Within transition-state theory on optB88-vdW//r2SCAN+rVV10, the reaction ZrCp(NMe2)3 → Zr(C5H5)(NMe2)2* + NMe2* (ZrCp(NMe2)3 = (cyclopentadienyl)tris(dimethylamido)zirconium) at a full inhibitor layer of butanethiol (bound by BuSH → C4H9S* + ½ H2; 6.1 per nm²) on bare (110) face of tungsten (lateral cell area 1.48 nm², under 10 Pa of gas) (remark: not checked against measurements; a surface atom is drawn up, over an unknown barrier; from a constrained structure, not a true saddle; the final products' energy is unknown; with estimated vibrations) is found to have a log10 of the net rate per site in s⁻¹, ignoring competing reactions (150 °C) of -116.3, a log10 of the net rate per site in s⁻¹, ignoring competing reactions (250 °C) of -95.4 and a log10 of the net rate per site in s⁻¹, ignoring competing reactions (350 °C) of -81.1.
The reaction [C2H3O2]* + RuCpEt(CO)2 → [C2H3O2]Ru(C5H5)Et(CO)* + CO (RuCpEt(CO)2 = dicarbonyl(cyclopentadienyl)(ethyl)ruthenium) at a full inhibitor layer of acetic acid (bound by AcOH + OH* → C2H3O2* + H2O; 3.4 per nm²) on OH-terminated amorphous SiO2 (4.1 OH nm⁻²) (1.45 nm² of surface per supercell) was studied in HSE06-D3(BJ)//r2SCAN+rVV10 (remark: not checked against measurements; an unconfirmed saddle; one patch of a glass that a learned potential made; the slab has a lower form), where its transition-state energy (relative to the separated reactants) equals 1.88 eV and its activation barrier (from the adsorbed state) equals 2.63 eV.
The reaction Ta(NtBu)(NMe2)3 → Ta(NtBu)(NMe2)2* + NMe2* (Ta(NtBu)(NMe2)3 = (tert-butylimido)tris(dimethylamido)tantalum) on bare Cu(111) (1.48 nm² cell) was studied in r2SCAN+rVV10 (remark: not checked against measurements), where its reaction energy (from the separated reactants to the adsorbed products, with the surface annealed) equals -1.89 eV.
Within transition-state theory on r2SCAN+rVV10, the reaction O-H* + HfCl4 → O-HfCl3* + HCl at a full inhibitor layer of methanethiol (bound by MeSH + OH* → CH3S* + H2O; 3.3 per nm²), less one molecule per cell, on OH-terminated amorphous HfO2 (6.7 OH nm⁻²) (lateral cell area 1.19 nm², under 10 Pa of gas) (remark: not checked against measurements; from a constrained structure, not a true saddle; one patch of a glass that a learned potential made; with estimated vibrations) is found to have a log10 of the prefactor of the reaction from the adsorbed state in s⁻¹ (250 °C) of 12.7, a log10 of the rate constant of the reaction from the adsorbed state in s⁻¹ (250 °C) of 3.4 and a log10 of the reaction probability per collision (250 °C) of -0.1.
Within rev-vdW-DF2//r2SCAN+rVV10, the reaction N-H* + MoCp2H2 → N-MoH2(C5H5)* + CpH (MoCp2H2 = bis(cyclopentadienyl)dihydridomolybdenum) at a full inhibitor layer of acetic acid (bound by AcOH + NH2* → C2H3O2* + NH3; 4.3 per nm²), less one molecule per cell, on amorphous Si3N4 with 4.3 NH2 and 4.3 NH per 100 Å² of surface (1.16 nm² of surface per supercell) (remark: not checked against measurements; its edge-sharing tetrahedra may be unusually reactive; one patch of a glass that a learned potential made; the slab has a lower form) is found to have a transition-state energy (relative to the separated reactants) of 2.74 eV, an activation barrier (from the adsorbed state) of 3.50 eV, a shift of the transition-state energy by the inhibitor (inhibited less uninhibited surface, each at its best site) of 1.38 eV, a reaction energy (from the separated reactants to the adsorbed products) of 2.08 eV and a reaction energy (from the separated reactants to the separated products) of 2.37 eV.
Within transition-state theory on optB88-vdW//r2SCAN+rVV10, the reaction ZrCp(NMe2)3 → Zr(C5H5)(NMe2)2* + NMe2* (ZrCp(NMe2)3 = (cyclopentadienyl)tris(dimethylamido)zirconium) at a full inhibitor layer of aniline (bound by aniline → C6H6N* + ½ H2; 4.5 per nm²), less one molecule per cell, on bare (100) face of TiN (lateral cell area 1.78 nm², under 10 Pa of gas) (remark: not checked against measurements; with estimated vibrations) is found to have a log10 of the net rate per site in s⁻¹, ignoring competing reactions (150 °C) of -18.1, a log10 of the net rate per site in s⁻¹, ignoring competing reactions (250 °C) of -16.0 and a log10 of the net rate per site in s⁻¹, ignoring competing reactions (350 °C) of -14.6.
Within transition-state theory on optB88-vdW//r2SCAN+rVV10, the reaction Ru(EtCp)2 → C14H17Ru* + H* (by C-H scission; Ru(EtCp)2 = bis(ethylcyclopentadienyl)ruthenium) at a full inhibitor layer of benzenethiol (bound by PhSH → C6H5S* + ½ H2; 1.9 per nm²), less one molecule per cell, on bare (0001) face of ruthenium (lateral cell area 1.57 nm², under 10 Pa of gas) (remark: not checked against measurements; an unconfirmed saddle; the inhibitors move aside, over an unknown barrier; with estimated vibrations) is found to have a Arrhenius activation energy of the reaction from the adsorbed state (250 °C) of 0.72 eV, a log10 of the rate constant of the reaction from the adsorbed state in s⁻¹ (250 °C) of 6.2, a log10 of the reverse rate constant in s⁻¹ (250 °C) of 7.0 and a log10 of the reaction probability per collision (250 °C) of 0.0.
Within HSE06-D3(BJ)//r2SCAN+rVV10, the reaction Ru(tmm)(CO)3 → Ru(tmm)(CO)2* + CO (Ru(tmm)(CO)3 = tricarbonyl(trimethylenemethane)ruthenium) at a full inhibitor layer of butylphosphonic acid (bound by BuPO3H2 + OH* → PC4H10O3* + H2O; 3.4 per nm²) on model native oxide of Mo: a-MoO3, 4.1 OH nm⁻² (1.46 nm² of surface per supercell) (remark: not checked against measurements; a structure isn't fully relaxed; one patch of a glass that a learned potential made) is found to have a reaction energy (from the separated reactants to the separated products) of 1.32 eV.